Simulation summary

With RPBE//r2SCAN+rVV10, we obtain for the etch step (*C)2CH2 → the surface without it + CH2(g) (CH2 leaving; once the site has reacted with 1 H2) on H-terminated diamond(111) with a single H on every uppermost C atom (in-plane cell area of 0.88 nm²) (remark: r2SCAN+rVV10 missed its lab check on desorption) a reaction energy (to the separated products) of 3.14 eV.
With ωB97M-V//ωB97X-D3(BJ), we obtain for the gas-phase formation of Nb(SiH3)I4 and SiH3I from NbI5 and Si2H6 by silylation (remark: not checked against measurements) a Gibbs energy of reaction at 100 °C and 1 bar of -14.2 kJ/mol, a Gibbs energy of reaction at 200 °C and 1 bar of -14.9 kJ/mol, a Gibbs energy of reaction at 300 °C and 1 bar of -15.6 kJ/mol and a Gibbs energy of reaction at 400 °C and 1 bar of -16.3 kJ/mol.
With rev-vdW-DF2, we obtain for the Sc_Ru defect 3.0 Å below the Ru(10-10) surface a height of Sc above the clean surface's top atoms of -2.98 Å, a displacement of Sc from the lattice site of 0.02 Å, a distance from Sc to the nearest Ru of 2.69 Å, a Bader charge of Sc of 1.34 e and a largest displacement of a host atom of 0.08 Å.
With r2SCAN molecular dynamics, we obtain for the recoil ejection of HfCl from the surface of rearranged form of bare monoclinic HfO2(001), then modified (O replaced by 2 Cl: 5.7 per nm²) (kick along the outward normal to the group HfCl as a whole, which has 2 Hf-O and 3 Hf-Cl bonds to the surface and whose Hf lies 2.26 Å below the highest atom, 1.06 nm² cell at 0 K, one trajectory after a recoil of 10.42 eV, the departing fragment being the kicked atoms with any ligands that hung on them, less any that have broken away) (remark: may be off, as the trajectory didn't conserve energy well) a greatest force pulling the departing fragment back of 7.21 eV/Å and a rise of the departing fragment at the greatest force of 1.17 Å.